LDA gives monoclinic ordered Ga₀.₅Al₀.₅Sb (space group Cm, no. 8) (remark: doubtful: it includes the strain energy of another functional's geometry) an enthalpy of formation of -0.1 eV/atom.
GGA-PBEsol predicts that trigonal titanium dioxide (space group P3₁21, no. 152) has an enthalpy of formation of -3.0 eV/atom. When TiO2 (phase not stated) is measured, the formation enthalpy is -944.7 kJ/mol (298 K).
GGA-PBEsol gives B20 iron monosilicide an enthalpy of formation of -0.6 eV/atom. In experiments on it, the formation enthalpy is -0.408 eV/atom (298.15 K).
PBE+D3(BJ) gives 4H-tin disulfide (space group P6₃mc, no. 186) an enthalpy of formation of -0.6 eV/atom. Experiment gives SnS2 (P-3m1) a formation enthalpy of -154 kJ/mol, or -0.532 eV/atom (298 K).
GGA-PBEsol predicts that triclinic ordered InSb₀.₁P₀.₃As₀.₆ (space group P1, no. 1) has an enthalpy of formation of -0.2 eV/atom.
GGA-PBEsol predicts that monoclinic Ge₂O₈SiZr (space group P2/m, no. 10) has an enthalpy of formation of -2.4 eV/atom.
MACE-MPA-0+D3(BJ) (machine-learned potential) gives β-copper(I) chloride an enthalpy of formation of -0.5 eV/atom. Experiment gives CuCl (F-43m) a formation enthalpy of -32.5 kcal/mol (298 K).
GGA-PBE predicts that rhombohedral Pd₃PtSe₈ (palladium platinum selenide) (space group R3̄, no. 148) (remark: doubtful: it includes the strain energy of another functional's geometry) has an enthalpy of formation of -0.2 eV/atom.
r2SCAN+SOC predicts that WSiC2 (space group P63mc) (remark: doubtful: it includes the strain energy of another functional's geometry) has an enthalpy of formation of 0.3 eV/atom.
SCAN predicts that phenacite-type germanium nitride (remark: doubtful: it includes the strain energy of another functional's geometry) has an enthalpy of formation of -0.1 eV/atom. Experimentally, Ge3N4 (phase not stated) has a formation enthalpy of -15.7 kcal/mol (298 K).
RPBE+D3 predicts that monoclinic As₄I₃P₃ (space group Cm, no. 8) (remark: doubtful: it includes the strain energy of another functional's geometry) has an enthalpy of formation of 0.0 eV/atom.
GGA-PBEsol predicts that TiV3Al2C2 (space group P3m1) has an enthalpy of formation of -0.6 eV/atom.